First-principles data

| formula | space group | case | theory | calculated band gap [eV] |
|---|---|---|---|---|
| Cu3AgMo2Te8 | F222, No. 22 | - | r2SCANh | 0.65 |
| (100)-oriented alpha-Na2UO4 surface | - | 11.4 Å film | HSE06 hybrid DFT | 3.59 |
| Ca3Pd2Sn3 | C2/m, No. 12 | - | DFT (PBEsol) | 0.00 |
| Cs2AgCl7 | I4/mmm | (010) surface, 11.3 Å film | DFT (PBEsol) | 0.78 |